Calculated properties

crystal; symmetry; case; theory; remark; result
MgScSe₂I; I4̄m2, No. 119; -; DFT-PBE; -; volume 30 Å³ per atom
Ba4Zr3TaO12; Im-3m; -; MACE-MPA-0 (machine-learned potential); -; lowest optical-branch frequency at the BZ center (negative for an imaginary mode) 74.04 cm⁻¹
RbAuC₂N₂; R3̄, No. 148; -; SevenNet-0 (machine-learned potential); without LO-TO splitting; highest phonon wavenumber at q = 0 (without LO–TO splitting) 2147 cm⁻¹
CaFe₂PAs; P3m1, No. 156; under an applied pressure of 4 GPa; DFT-PBE; -; "cell parameter a 3.811 Å; c-axis length 6.658 Å; theoretical density 5.110 g/cc; mean nearest-neighbour distance 2.357 Å; average Fe-site bond length (first coordination sphere) 2.408 Å"
Ti₃Se₄Te₂; P3̄m1, No. 164; cell parameters taken from Ti₃S₄Te₂; PBE+D3(BJ); -; "mean nearest-neighbour distance 2.578 Å; average distance from the Se site to its 3 nearest neighbors 2.519 Å"
SnReTe₄; P2/m, No. 10; -; WC; doubtful: it includes the strain energy of another functional's geometry; formation enthalpy 0.1 eV per atom
Ti₃Nb₂Al₁₁; P4mm, No. 99; -; DFT (r2SCAN); doubtful: it includes the strain energy of another functional's geometry; formation enthalpy -0.4 eV per atom
NaCuO; I4/mmm, No. 139; -; PBEsol+U; -; theoretical E_g (direct) 1.596 eV